DFT results

Formula; System; Theory; Remark; Additional s electron count in the atom's sphere compared with its defect-free value
amorphous InGaZnO4 (cooled at 3 K/ps); "Ga atom (with a share of the trapped electrons; neighbours O at 1.89, 1.95 and 1.95 Å; nearest metal In at 2.66 Å; 1.56 Å from the defect) at an O vacancy holding one H (charge -1; as H on metal; the missing O was bonded to 1 In, 1 Ga and 1 Zn; nearest metals Ga at 1.6 Å, In at 1.9 Å, Zn at 1.9 Å, Ga at 3.2 Å and In at 3.5 Å)"; r2SCAN; "a learned potential made the glass; metals trap two of the electrons, and in HSE06 such forms are almost never as stable as charge +1; includes a lasting rearrangement of the glass"; 0.12
In-Ga-Zn oxide (amorphous, 1:1:2 metal atomic ratio); "Ga atom (with a share of the trapped electrons; neighbours O at 1.94, 1.98 and 2.00 Å; nearest metal Zn at 2.49 Å; 4.29 Å from the defect) at interstitial H (charge -1; as a hydroxyl; nearest metals Zn at 2.4 Å, Zn at 2.5 Å, Zn at 2.6 Å, Zn at 2.7 Å and In at 2.8 Å)"; r2SCAN; "a learned potential made the glass; it may ionize in a larger cell; metals trap two of the electrons, and in HSE06 such forms are almost never as stable as charge +1"; 0.18
amorphous In-Zn mixed oxide with a molar In-to-Zn ratio of 5:1; "In atom (with a share of the trapped electrons; neighbours O at 2.09, 2.22, 2.25, 2.37 and 2.40 Å; nearest metal In at 2.89 Å; 3.95 Å from the defect) at interstitial H (charge -1; as a hydroxyl; nearest metals In at 2.5 Å, In at 2.5 Å, In at 2.6 Å, In at 2.9 Å and In at 2.9 Å)"; r2SCAN; "a learned potential made the glass; the structure isn't a minimum in HSE06; it may ionize in a larger cell; metals trap two of the electrons, and in HSE06 such forms are almost never as stable as charge +1; includes a lasting rearrangement of the glass"; 0.10
amorphous Ga-Zn mixed oxide with a molar Ga-to-Zn ratio of 1:2; "Zn atom (with a share of the trapped electrons; neighbours O at 1.90, 1.99 and 2.29 Å; nearest metal Zn at 2.40 Å; 1.69 Å from the defect) at an O vacancy (charge 0; the missing O was bonded to 1 Ga and 3 Zn; nearest metals Zn at 1.7 Å, Zn at 1.8 Å, Zn at 1.9 Å, Ga at 3.0 Å and Zn at 3.2 Å)"; r2SCAN; "a learned potential made the glass; includes a lasting rearrangement of the glass"; 0.07
In-Ga-Zn oxide (amorphous, 2:3:1 metal atomic ratio); "In atom (with a share of the trapped electrons; neighbours O at 2.16, 2.21, 2.22, 2.30 and 2.38 Å; nearest metal Ga at 2.72 Å; 2.41 Å from the defect) at an O vacancy (charge 0; the missing O was bonded to 2 In and 1 Ga; nearest metals Ga at 1.5 Å, In at 2.4 Å, In at 2.5 Å, Zn at 2.9 Å and Ga at 2.9 Å)"; r2SCAN; a learned potential made the glass; 0.09
amorphous Ga-Zn mixed oxide with a molar Ga-to-Zn ratio of 2:1; "Zn atom (with a share of the trapped electrons; neighbours O at 2.05, 2.05 and 2.09 Å; nearest metal Ga at 2.54 Å; 2.11 Å from the defect) at an O vacancy holding one H (charge -1; as H on metal; the missing O was bonded to 2 Ga and 2 Zn; nearest metals Ga at 1.8 Å, Zn at 2.1 Å, Zn at 2.1 Å, Ga at 2.4 Å and Ga at 3.3 Å)"; r2SCAN; "a learned potential made the glass; metals trap two of the electrons; includes a lasting rearrangement of the glass"; 0.07
amorphous Ga-Zn mixed oxide with a molar Ga-to-Zn ratio of 1:5; "Zn atom (with a share of the trapped electrons; neighbours O at 2.03, 2.08 and 2.10 Å; nearest metal Zn at 2.44 Å; 1.54 Å from the defect) at an O vacancy (charge 0; the missing O was bonded to 4 Zn; nearest metals Zn at 1.5 Å, Zn at 1.7 Å, Zn at 2.4 Å, Zn at 2.9 Å and Zn at 3.0 Å)"; r2SCAN; "a learned potential made the glass; includes a lasting rearrangement of the glass"; 0.09
amorphous In-Zn mixed oxide with a molar In-to-Zn ratio of 1:2; "In atom (with a share of the trapped electrons; neighbours O at 2.09, 2.19, 2.23 and 2.26 Å; nearest metal Zn at 2.94 Å; 1.9 Å from the defect) at an O vacancy (charge 0; the missing O was bonded to 1 In and 2 Zn; nearest metals Zn at 1.6 Å, Zn at 1.6 Å, In at 1.9 Å, Zn at 3.3 Å and Zn at 3.4 Å)"; r2SCAN; a learned potential made the glass; 0.06